Computed values

hexagonal Fe6BSi2 (space group P-62m, hexagonal) by HSE06 hybrid DFT -> magnetization M 1.56 Bohr magnetons per atom
cubic Hf2MoPd (space group Fm-3m, cubic) by HSE06 hybrid DFT -> theoretical band-gap energy 0.00 eV